Calculated properties

PET-MAD, on structures that it relaxed and DFT didn't predicts that a GaGe₂Ru₃(131) slab (space group Cmmm, orthorhombic) (remark: on (131), C next to Ru, O to Ge and Ru) has a barrier to splitting gaseous CO by a learned potential, which relaxed the structures of 1.30 eV.